Computed values

formula  symmetry  system  theory  remark  result
rock-salt yttrium monosulphide  -  r2SCAN structure  r2SCAN + spin-orbit coupling  -  Fermi velocity averaged over the Fermi surface 9.69 ×10⁵ m/s
reaction Al(C2H5)2(acac)* → Al(C2H5)(acac)* + C2H5* on Al/Rh-terminated RhAl(110)  -  acac: acetylacetonate  r2SCAN+rVV10//rev-vdW-DF2  the same calculation in rev-vdW-DF2 missed its lab check; DFT didn't follow the whole path  reaction barrier measured from the adsorbed reactant 0.28 eV; E<sub>TS</sub> − E(gas-phase reactant) -1.70 eV
amorphous mixed oxide of indium, gallium and zinc in the atomic proportions 2:1:1  -  O atom (neighbours Ga at 1.80 Å (which has 3 O), Ga at 2.01 Å (5 O), In at 2.11 Å (6 O); 2.75 Å from the defect) at an O vacancy (charge +1; the missing O was bonded to 2 In and 1 Ga; nearest metals Ga at 1.8 Å, In at 2.1 Å, In at 2.4 Å, In at 2.8 Å and Ga at 3.4 Å)  HSE06 on r2SCAN geometries  not checked against measurements; a learned potential made the glass; this form is never the stable one in HSE06  contact hyperfine parameter for O-17 -27.5 MHz; ¹⁷O hyperfine coupling A<sub>xx</sub> (smallest-magnitude principal value) -14.0 MHz; ¹⁷O HFC tensor principal value of intermediate magnitude -14.4 MHz; oxygen-17 principal hyperfine parameter A of largest magnitude -54.1 MHz
anatase phase of TiO<sub>2</sub>  -  (101) film at +1% biaxial strain, space group C2/m  PBEsol  not checked against measurements  softest optical mode frequency at Γ (24 atoms per cell, LO-TO splitting not included) 63 1/cm; highest Γ-point optical phonon frequency (24-atom cell, without LO-TO splitting) 798 1/cm
bare TiN(100) slab  -  reaction Ru(chd)(CO)3 → Ru(chd)(CO)2* + CO* (Ru(chd)(CO)3 = tricarbonyl(1,3-cyclohexadiene)ruthenium) at a full inhibitor layer of butanal (bound by butanal → C4H7O* + ½ H2; 5.6 per nm²), 1.78 nm² cell  r2SCAN+rVV10  not checked against measurements; a structure isn't fully relaxed; from a constrained structure, not a true saddle  apparent activation energy relative to the separated reactants 4.75 eV; transition-state energy difference between the inhibited and uninhibited surfaces (inhibited − uninhibited, each at its best site) 5.68 eV
slab model of the orthorhombic Pbcn ZrO<sub>2</sub> (010) surface (free-standing, 8 cation layers)  -  indexed on a 5.0 × 5.6 × 5.2 Å cell, bare  HSE06 on r2SCAN+rVV10 geometries  not checked against measurements  parent-crystal ΔE vs. bulk monoclinic (P21/c) 112.1 meV per cation
monoclinic indium gallium zinc oxide (InGaZnO<sub>4</sub>)  P2/m  Va<sub>Zn</sub>, Ga and Zn ordered in rows, charge -1, spin 1/2, about Cs symmetry, nucleus: In with 6 O at 2.14 to 2.21 Å, 3.98 Å from the atom with the most spin  HSE06  this charge is never the stable one  indium-115 quadrupole coupling constant eQV_zz/h 154 MHz; η<sub>EFG</sub> 0.56; integrated spin magnetization in the atom's Voronoi volume 0.000 electrons; N<sub>s</sub>↑ − N<sub>s</sub>↓ in the atom's PAW sphere -0.001 electrons
reaction RhCp(CO)2(g) + 15/2 H2(g) → Rh(s) + 2 CO(g) + 5 CH4(g)  -  -  ωB97M(2) with measured sublimation enthalpies  the same calculation in ωB97M-V missed its lab check  ΔH<sub>r</sub> at 298 K -4.49 eV
germanium (Ge)  -  O<sub>i</sub>, at the measured lattice, charge 0, C1 but nearly C2 symmetry  RPBE  -  average O–Ge bond length (2 bonds of the defect O, 64-site supercell, single k-point) 1.799 Å
bare MgO(100) slab  -  etch step SOCl2(g) → Cl (on 1 Mg) + SOCl (on 2 Mg and 1 O) (SOCl2 breaking its S-Cl bond), 1.41 nm² cell  HSE06-D3(BJ)//r2SCAN+rVV10  -  calculated energy gap E<sub>g</sub> of the thin slab with its surface states prior to the reaction 4.87 eV; vacuum-aligned HOMO level of the starting slab -6.11 eV; vacuum-aligned LUMO level of the starting slab -1.24 eV; calculated E<sub>g</sub> of the thin slab at the TS, surface states included 2.77 eV; calculated thin-slab band gap including surface states with the products adsorbed 3.39 eV
CoCl<sub>2</sub>(10-14)  -  reaction Co(Me2amd)* + Cl* + H(Me2amd)(g) → Co(Me2amd)2* + HCl(g) (Me2amd = N,N'-dimethylacetamidinate) at a top Co atom (originally bonded to 5 Cl), 1.49 nm² cell  rev-vdW-DF2//r2SCAN+rVV10  not checked against measurements; another spin state is close in energy; its electronic state is in doubt  ΔE<sub>rxn</sub> for the ligand-uptake step 0.35 eV
OH-terminated α-cristobalite SiO<sub>2</sub>(101) bearing 4.9 single Si–OH groups per square nanometer  -  Si atom (in a molecule with no bond to the surface; bonded to 2 N and 2 C) of intact adsorbed SiMe2(NMe2)2, coverage 0.61 per nm²  HSE06 ΔSCF on r2SCAN+rVV10 geometries  not checked against measurements  Si 2p3/2 core-electron binding energy shift (ΔCEBE) relative to Si attached to 2 N and 2 C in gaseous (Me2N)2SiMe2 0.53 eV